Computed values

compound & method & remark & minimum nitride-plane buckling [Å] \\
\hline
Hf on nitride planes Al·Al·Al·Al·Al·Al·Al·Al·Al·Al·Al·Al·Al·Al on GaN at −2.4% strain, In in channel plane 2 & LDA & planes in order from the GaN & 0.57 \\